| compound | symmetry | method | remark | volume [Å³ per atom] |
|---|---|---|---|---|
| PbSbO2I | P21/m | SevenNet-0+D3(BJ) (machine-learned potential) | doubtful: it relaxed to a cell whose proportions differ from the given one's by over 8% | 23.4 |